At the PBEsol level, Cu3TaNbO8 (space group P1) (remark: not the ground state) shows a spin polarisation near the Fermi level of -7.93 %, a VRH shear modulus G of 49.33 GPa, a Young's modulus (Voigt–Reuss–Hill average) of 129.3 GPa, a maximum local spin moment of 0.564 μB, an excess enthalpy over a mechanical mixture of P-1 Cu3Nb2O8 and P-1 Cu3Ta2O8 of 0.249 meV/atom and a polycrystalline Poisson's ratio ν (Hill average) of 0.311. At the SevenNet-l3i5 (machine-learned potential) level, a neutral Sr vacancy (site 2 of 2) in Sr8Sb5Te (space group I-4) (28-atom cell, from the pure elements) shows a defect formation enthalpy ΔHf of 2.53 eV. At the HSE06 level, a neutral vanadium antisite on the niobium site in NbVO5 (space group C2) (28-atom cell, from the pure elements) (remark: doubtful: it includes the strain energy of another functional's geometry) shows a defect formation enthalpy ΔHf of 2.43 eV. At the M05-2X level, As substituting for Te in Na3TeH (space group P63/mmc) (1 in 6) (remark: doubtful: the run may have ended in a false, metastable or unconverged electronic or spin state) shows a calculated widest gap in the density of states around EF of 2.619 eV and a calculated HOMO-LUMO energy gap ΔEHL of 0.000 eV. According to r2SCAN, a neutral nitrogen vacancy (site 1 of 3) in Ga2AlN3 (space group P-4m2) (48-atom cell, from the pure elements) (remark: doubtful) has a defect formation enthalpy ΔHf of 4.19 eV. According to HISS, Ag5BiTe6 (space group C2/m) has a density of states within about 0.4 eV of the Fermi energy of 0.452 states/eV per atom. At the SG4 level, PtNi3Al4 (space group I4/mmm) shows a density of states within about 0.4 eV of the Fermi energy of 0.442 states/eV per atom. According to r²SCAN+D4, a fluorine dopant on an oxygen site (site 4 of 4) in K6CuSi2O8 (space group P-1) (1 in 16) has a total magnetization of the cell of 1 μB and a maximum local spin moment of 0.612 μB. According to HSE06, the (11-20) face of CaZrO3 (calcium zirconate) (space group R3c) (11.3 Å film) has a calculated lowest direct band-gap energy E_dir of 5.269 eV. At the HISS level, TaNbRu4Co2 (space group P4/mmm) shows a density of states within about 0.4 eV of the Fermi energy of 0.669 states/eV per atom. According to AM05, a molybdenum dopant on a zirconium site in SrZrO3 (strontium zirconate) (space group Pnma) (25% Mo) (remark: doubtful: the moment doesn't fit the electron count, so bands are partly filled on this k-mesh) has a total magnetization of the cell of 1.833 μB and a maximum local spin moment of 1.263 μB. At the r²SCAN+rVV10 level, the (10-11) face of Ni3Sn2 (space group R-3m) (17.6 Å film) shows a workfunction of 4.61 eV.